DFT results

According to HISS, the O-site F dopant in low-density a-InGaZnO4 (4.75 g/cc) (on O site, pre-defect bond distances to Ga/Zn/In = 1.83/2.00/2.06 Å) (remark: a learned potential made the glass; not checked against measurements; one site in one model) has a ΔE_rxn of O vacancy filling (½F2 reference, charge 0 → +1, E_F = E_C, negative when favored) of -4.08 eV and a ΔE_rxn of O vacancy filling (½F2 reference, charge +2 → +1, E_F = E_C, negative when favored) of -5.35 eV.
According to HSE06 (relaxed in HSE06), O-site F in amorphous In-Zn mixed oxide ([In]:[Zn] = 2:1) (O site with Zn–O = 1.90 Å and In–O = 2.05, 2.08 Å before defect formation) (remark: a learned potential made the glass; not checked against measurements; one site in one model) has a ΔE_rxn of O vacancy filling (½F2 reference, charge 0 → +1, E_F = E_C, negative when favored) of -4.07 eV and a ΔE_rxn of O vacancy filling (½F2 reference, charge +2 → +1, E_F = E_C, negative when favored) of -3.59 eV.